Calculated properties

Task: estimate the HSE06 result for defect complex of N_O and H near the interface of amorphous HfO2 on amorphous InGaZn4O7 (in the amorphous InGaZn4O7, 0.5 Å away from interface 1) (remark: one site in one model; shallow levels aren't counted; the passivant doesn't stay bonded at the defect; a nearby site is lower; a lower state of another sort isn't counted; includes a wider rearrangement of the stack; its depth differs with its charge).
Answer: stable charge state at the VBM of amorphous InGaZn4O7 4 e and defect charge state with the Fermi level at the conduction band edge of amorphous InGaZn4O7 0.00 e

Task: estimate the TASK result for oxygen vacancy with incorporated hydrogen near the interface between amorphous Al2O3 and the amorphous InGaZn4O7 beneath it (in the amorphous Al2O3, 0.4 Å away from interface 2) (remark: one site in one model; shallow levels aren't counted; the passivant doesn't stay bonded at the defect; a nearby site is lower; a lower state of another sort isn't counted; includes a wider rearrangement of the stack).
Answer: stable charge state at the VBM of amorphous InGaZn4O7 3 e and defect charge state with the Fermi level at the conduction band edge of amorphous InGaZn4O7 1 e